Simulation summary

optB88-vdW//rev-vdW-DF2 run on decomposition of chemisorbed or physisorbed SiICH2CHCH2 to surface-bound SiCH2CHCH2 and I on Ni/Si-terminated NiSi(111) (remark: not checked against measurements; the surface itself rearranges; a pose that displaces a surface atom is lower) finished: reaction energy (each species adsorbed separately) = -0.15 eV
r2SCAN+rVV10 run on bare Ru(0001) surface, reaction Ti(NMe2)3* → Ti(NMe2)2* + NMe2* (further dissociation; following Ti(NMe2)4 → Ti(NMe2)3* + NMe2*; the grafted Ti is bonded to three Ru of the surface), 1.01 nm² surface cell (remark: not checked against measurements) finished: reaction energy = 0.58 eV, reaction energy (to the product, at the best site found) = 0.28 eV
r2SCAN+rVV10//rev-vdW-DF2 run on the reaction Ni(CH2CHCH2)* → Ni(CH2CHCH)* + H* on Al/Ni-terminated NiAl(110) precovered with 12.8 Al per nm², 0.94 nm² cell (remark: this method puts whole depositions too far uphill) finished: reaction energy (each species adsorbed separately) = 0.61 eV
RPBE//rev-vdW-DF2 run on reaction TaCp(CO)3* → Ta(CO)3* + (Cp)* on Al-terminated Al3Ta(110) (remark: this method puts whole depositions too far uphill) finished: reaction energy (each species adsorbed separately) = -0.37 eV
rev-vdW-DF2 run on the reaction cyclo[CH(SiCl)CHCHCHCH]* → cyclo[CH(Si)CHCHCHCH]* + Cl* on Co/Si-terminated CoSi(100) (remark: not checked against measurements) finished: reaction energy (each species adsorbed separately) = 0.24 eV
ωB97M-V//r2SCAN+rVV10 run on a-SiO2 with a surface OH coverage of 4.1 per nm², reaction [C2H3O2]* + MoO2Cl2 → Cl* + [C2H3O2]MoO2Cl at a full inhibitor layer of acetic acid (bound by AcOH + OH* → C2H3O2* + H2O; 3.4 per nm²), 1.45 nm² supercell (remark: not checked against measurements; one patch of a glass that a learned potential made; the slab has a lower form) finished: reaction energy (from the separated reactants to the separated products) = 0.32 eV
rev-vdW-DF2 run on CCCC(ads) → 2 C2(ads) on Ir(211) (remark: not checked against measurements) finished: reaction energy (each species adsorbed separately) = -0.97 eV
optB88-vdW//rev-vdW-DF2 run on dissociation of adsorbed TiCl3 into TiCl2* and Cl* on Si-terminated C54 TiSi2(111) (remark: this method puts whole depositions too far uphill) finished: reaction energy (each species adsorbed separately) = 0.16 eV